Computed values

NaTl-type LiCd was studied in PBE, where its density of states within about 0.4 eV of the Fermi energy equals 0.323 states/eV per atom. Within r2SCAN, a neutral Pa-on-Ir antisite (site 2 of 2) in PaIr3 in P4/mmm (under +2.4% of biaxial strain in the (001) plane, 32-atom cell) is found to have a density of states within about 0.4 eV of the Fermi energy of 0.582 states/eV per atom. A neutral vacant carbon site (site 2 of 2) in CSi3 in P3m1, no. 156 (biaxially strained by -0.5% in the (0001) plane, cell of 32 atoms) was studied in LDA (remark: doubtful: a label or description may not fit the structure that was computed), where its density of states within about 0.4 eV of the Fermi energy equals 0.186 states/eV per atom. Within PBE, VO in I4/mmm, no. 139 (remark: doubtful) is found to have a density of states within about 0.4 eV of the Fermi energy of 0.532 states/eV per atom. Bismuth substituting for tantalum in Cs2TaCl6 in Fm-3m, no. 225 (1-in-4 replacement) was studied in LDA (remark: doubtful: the average over energy may be far from the value at the Fermi level itself, and can even change the other way), where its density of states within about 0.4 eV of the Fermi energy equals 0.322 states/eV per atom. Hf4CrN5 in I4/m was studied in PBEsol, where its density of states within about 0.4 eV of the Fermi energy equals 0.385 states/eV per atom, its spin polarization around the Fermi energy equals 11.25 % and its maximum local spin moment equals 1.939 Bohr magnetons. Within PBE, a neutral interstitial carbon atom in YB6 in Pm-3m, no. 221 (cell size N_atoms = 28) is found to have a density of states within about 0.4 eV of the Fermi energy of 0.101 states/eV per atom. Within r2SCAN, a neutral vacant silicon site (site 2 of 2) in Nb2Si3C5 in Cm, no. 8 (cell size N_atoms = 30) is found to have a density of states within about 0.4 eV of the Fermi energy of 0.302 states/eV per atom. Within r2SCAN, a neutral vacant phosphorus site in SrSnP in P4/nmm, no. 129 (cell size N_atoms = 24) (remark: doubtful: the average over energy may be far from the value at the Fermi level itself, and can even change the other way) is found to have a density of states within about 0.4 eV of the Fermi energy of 0.217 states/eV per atom. WMo2VS8 in Imm2, no. 44 was studied in PBE+D3(BJ), where its density of states within about 0.4 eV of the Fermi energy equals 0.234 states/eV per atom. Within PBE, neutral interstitial nitrogen in TiGa3N4 in Pm-3m, no. 221 (cell size N_atoms = 32) is found to have a density of states within about 0.4 eV of the Fermi energy of 0.247 states/eV per atom. Within PBE, arsenic substituting for silicon (next to 3 Hf, 2 Si and 4 Ti) in HfTiSi2 in Pmn21, no. 31 (1-in-16 replacement) is found to have a density of states within about 0.4 eV of the Fermi energy of 0.365 states/eV per atom.